DFT results

1. ScZrZn2, (010) film, about 14 Å thick ({110} on the underlying cubic axes), with Lu for the outermost Sc: optB88-vdW work function φ 3.4 eV